Simulation summary

Q: What does HSEsol give for AlB2N3 in Imm2 (under uniaxial strain of -1.5% in the [010] direction)?
A: The theoretical minimum vertical band gap is 4.753 eV.